According to WC, NaLiTiF6 in P312 (remark: doubtful: it includes the strain energy of another functional's geometry) has an energy of mixing from Li2TiF6 and Na2TiF6 in the P-31m structure of 10.40 meV/atom.